Computed values

At the r²SCANh+SOC level, GaAl3InBAs6 [Cm] shows an energy of mixing from GaAl4BAs6 and GaIn4BAs6 in the Cm structure of 18.91 meV/atom.